Computed values

- C2 Ge1 Si2 Sn1 (space group Cm), under biaxial strain of -0.75% in the (100) plane: GGA-PBEsol density of states within about 0.2 eV of the Fermi energy 0.122 states/eV per atom, strain energy E_s 1.469 meV per atom, average in-plane stress (tensile positive) -2.068 GPa
- HgB2CSn (space group Pmn21): GGA-PBEsol density of states within about 0.2 eV of the Fermi energy 0.271 states/eV per atom
- C1 N1 Nb2 (space group Imm2), under biaxial strain of +3% in the (010) plane: GGA-PBE density of states within about 0.2 eV of the Fermi energy 0.555 states/eV per atom, mean Fermi speed 3.245 10⁵ m/s, strain energy E_s 38.89 meV per atom, average in-plane stress (tensile positive) 17.67 GPa
- Mo2 Se8 Ta1 W1, atomically thin sheet: GGA-PBE density of states within about 0.2 eV of the Fermi energy 0.484 states/eV per atom
- Hf2AgCd (space group P4mm), +3% biaxial strain in the (001) plane, other dimensions held: PW91 density of states within about 0.2 eV of the Fermi energy 0.351 states/eV per atom, mean Fermi speed 5.203 10⁵ m/s, strain energy E_s 22.46 meV per atom, average in-plane stress (tensile positive) 5.396 GPa
- C1 Ge1 Si2 (space group Cm): DFT-LDA density of states within about 0.2 eV of the Fermi energy 0.130 states/eV per atom
- strontium iron niobate (space group P4/mmm), under biaxial strain of +1.5% in the (110) plane: r²SCAN density of states within about 0.2 eV of the Fermi energy 0.146 states/eV per atom, spin polarization P close to the Fermi level -55.20 %, maximum local spin moment 4.016 Bohr magnetons, strain energy E_s 4.927 meV per atom, average in-plane stress (tensile positive) 4.314 GPa
- S1 Se1 Sn2 (space group P3m1): WC density of states within about 0.2 eV of the Fermi energy 0.125 states/eV per atom